{"formula": "AgGaTeSe", "sg": "I2_12_12_1, No. 24", "xc": "a fit to the RPA's screening (on r²SCAN's bands)", "screening parameter [Å⁻¹]": 1.18}
{"formula": "Sc6Ga2O(110) slab", "sg": "Fm-3m, No. 225", "xc": "r²SCAN+rVV10", "WF [eV]": 2.94}
{"formula": "Sr24Ca7MnO32", "sg": "R3m, No. 160", "xc": "r²SCAN", "volume [Å3/atom]": 16.4}
{"formula": "Mg2Rh", "sg": "I4/mmm", "case": "face: (0 0 1)", "xc": "r²SCAN", "area fraction of {001} facets in the Wulff shape [%]": 44}